DFT results

Calculations on interstitial Cl in rutile SnO2 (space group P42/mnm) with DD-RSH-CAM yield a distance from the Cl atom to its nearest neighbour, O (charge +3) of 1.58 Å, a distance from the Cl atom to its nearest neighbour, O (charge +1) of 1.82 Å, a distance from the Cl atom to its nearest neighbour, O (charge 0) of 2.16 Å and a distance from the Cl atom to its nearest neighbour, O (charge -1) of 2.44 Å.
Calculations on an O atom (bonded to 1 In and 2 Ga; 3.67 Å from the defect) at an O vacancy (charge 0; the missing O was bonded to 1 Ga and 2 Zn; nearest metals Ga at 1.5 Å, Zn at 1.7 Å, Zn at 1.9 Å, Ga at 2.7 Å and Ga at 2.7 Å) in amorphous InGaZnO4 (cooled at 270 K/ps) with DFT-r2SCAN (remark: such values missed their lab check; a learned potential made the glass; includes a lasting rearrangement of the glass) yield a quadrupole coupling C_Q of ¹⁷O of 5.67 MHz and a field-gradient asymmetry η of 0.61.
Calculations on h-BN-like Al0.75Sc0.25N with 2.08% Y substitution on the cation sublattice, layers constrained to be planar (fully relaxed Al35Sc12YN48 supercell, one special quasi-random structure) with r2SCAN+rVV10 (remark: not checked against measurements) yield a lattice constant a of 3.410 Å and a lattice constant c of 4.268 Å.
With r2SCAN+rVV10, we obtain for a shorted capacitor of polar (Pca21) Hf0.5Zr0.5O2 (001) between W(110) electrodes (8 cation planes thick, ordered alloy, bcc W strained to fit the film, abrupt single-domain model, polarization counted from cubic fluorite, with 1/6 O removed for each outermost cation at its top interface, polarized away from the top interface, at the interface that the polarization points away from) (remark: not checked against measurements) an areal density of contacts from the film's O to the electrode's W of 16.4 per nm², a shortest length of contacts from the film's O to the electrode's W of 2.08 Å, a mean length of contacts from the film's O to the electrode's W of 2.18 Å, an areal density of contacts from the film's Hf to the electrode's W of 15.1 per nm², a shortest length of contacts from the film's Hf to the electrode's W of 2.95 Å and a mean length of contacts from the film's Hf to the electrode's W of 3.50 Å.
With LDA on r2SCAN+rVV10 geometries, we obtain for a Pca2_1 HfO2 (101) slab in vacuum (8 cation layers) (bulk P along [001], H2O surface density of 3 per 36 Å² on each of the two faces) (remark: not checked against measurements; it may have no barrier to the lower form; sensitive to the arrangement of H; only metastable) a vacuum level at the polarization's positive face minus that at its negative face of -2.81 eV.
Calculations on a Ga atom (neighbours O at 1.82, 1.84, 1.86 and 1.91 Å; nearest metal Ga at 2.97 Å; 2.85 Å from the defect) at an O vacancy (charge +2; the missing O was bonded to 3 Ga; nearest metals Ga at 2.6 Å, Ga at 2.8 Å, Ga at 2.8 Å, Ga at 3.0 Å and Ga at 3.2 Å) in a-Ga2O3 with LAK ΔSCF on r2SCAN geometries (remark: not checked against measurements; a learned potential made the glass; without the cell's charged background, about 0.2 eV higher per unit of positive charge) yield a core-level Ga 2p binding-energy shift (relative to its element's mean in the defect-free film) of 0.58 eV.
With HISS + transition-state theory with a kT/h prefactor, we obtain for a Si dangling bond (backed by two Si and one O) near the interface of HfO2/SiO2 on Si(001) (0.6 Å into the Si from interface 1, the upper (001) face of Si against SiO2, total charge 0, reaction: Si-H + NH3 → Si-NH2 + H2) (remark: one path at one site in one model; not checked against measurements) a log10 of the zero-point-corrected forward rate per second (at 125 °C) of -7.8, a log10 of the zero-point-corrected forward rate per second (at 400 °C) of 0.9, a log10 of the zero-point-corrected reverse rate per second (at 125 °C) of -9.4 and a log10 of the zero-point-corrected reverse rate per second (at 400 °C) of 0.0.
With DFT-HSE06, we obtain for Hf0.5Zr0.5O2 in the polar orthorhombic Pca2_1 structure with Gd replacing 3.12% and Ga replacing 3.12% of the cations, charge-balanced by vacancies on 1.56% of the O sites (fully relaxed Hf15Zr15GdGaO63 supercell, one special quasi-random structure) (remark: not checked against measurements) a mean optical permittivity of 4.50.
With ωB97M-V//ωB97X-D3(BJ), we obtain for gaseous RuF3(NH2) (name: amidotrifluororuthenium) a Ru 4d share of the extra electron's orbital in the relaxed anion of 78 %, a Ru 5s share of the extra electron's orbital in the relaxed anion of 14 %, a F 2p share of the extra electron's orbital in the relaxed anion of 4 % and a root-mean-square radius of the extra electron's orbital in the relaxed anion of 1.2 Å.
With harmonic transition-state theory on rev-vdW-DF2, we obtain for the elementary step CH3F* + * → CH3* + F* on Mo(110) (remark: this method missed its lab check on barriers) a log10 of the forward rate constant in s⁻¹ (200 °C) of 6.6, a log10 of the forward rate constant in s⁻¹ (300 °C) of 7.8, a log10 of the forward rate constant in s⁻¹ (400 °C) of 8.6, a log10 of the backward rate constant in s⁻¹ (300 °C, per site at unit coverages) of -11.7 and a log10 of the reaction probability per collision from the gas (300 °C) of -4.3.
With a collision-limit estimate on ωB97M(2)//PBE0-D3(BJ), we obtain for the gas-phase reaction ReCp(CO)2(PH3) → ReCp(CO)(PH3) + CO (remark: not checked against measurements; a ground state's spin is unsure) a log10 of an upper bound on the high-pressure rate constant in s⁻¹ (200 °C) of -14.7, a log10 of an upper bound on the high-pressure rate constant in s⁻¹ (300 °C) of -8.9 and a log10 of an upper bound on the high-pressure rate constant in s⁻¹ (400 °C) of -4.9.
With PBE0-D3(BJ) on r2SCAN+rVV10 geometries, we obtain for the reaction Si-O + HF → Si-F + H-O of one molecule with one Si-O bond in hydrogen-free a-SiOC containing 9 at.% carbon (Si42C10O64 cell) (a single typical 1.6 Å bond between the attacked Si (bound to 3 O, 1 C) and the leaving O (bound to 2 Si, bond angle 131°)) (remark: the same calculation in r2SCAN+rVV10 missed its lab check on reaction energies; the glass is a bond-switching model; the attacked bond doesn't fully break) a reaction energy (from the free gas and the empty glass, negative if favourable) of 0.72 eV.
Calculations on the reaction Ru(EtCp)(dmpd)* + O* → Ru(cyclo[C(CHCH3)CHCHCHCH])(dmpd)* + OH* on Ru(10-11) (dmpd: 2,4-dimethylpentadienyl) with rev-vdW-DF2 yield a C-H distance in the transition state (breaking bond) of 1.59 Å, a H-O distance in the transition state (forming bond) of 1.09 Å, a magnitude of the transition state's imaginary frequency (rigid slab) of 580 cm-1, a net Bader charge on the adsorbate in the transition state of -0.82 e and a zero-point correction to the forward barrier of -0.13 eV.
With PBEsol on r2SCAN+rVV10 geometries, we obtain for an unsupported 8-cation-layer slab model of the (0001) surface of α-Al2O3 (corundum, R-3c) (hkl in the 4.8 × 4.8 × 13.0 Å cell setting, 1 H2O/20 Å² adsorbed on each face) (remark: not checked against measurements) an energy relative to the bulk α (corundum, R-3c) phase and free H2O at 0 K of 90.9 meV per cation.
Calculations on the reaction BH3(g) → BH2* + H* (dissociative adsorption) at the two atoms of one dimer (bare Si and bare Si) on clean silicon (001) 2×1 surface with one germanium atom just beneath the site (2.36 nm² supercell) with RPBE//r2SCAN+rVV10 (remark: not checked against measurements) yield an adsorption energy before reaction (negative if bound) of -1.62 eV and a reaction energy (from the separated reactants to the product) of -1.61 eV.
With rev-vdW-DF2//r2SCAN+rVV10, we obtain for the etch step (*O)3SiF + CH3F(g) → (*O)2SiF2 + *OCH3 (CH3F breaking the Si-O back bond) on α-cristobalite SiO2(101) with a surface F concentration of 4.9 × 10¹⁴ atoms/cm² (cell area 1.63 nm²) (remark: not checked against measurements) an adsorption energy before reaction (negative if bound) of -0.25 eV and a reaction energy (from the separated reactants to the product) of 0.25 eV.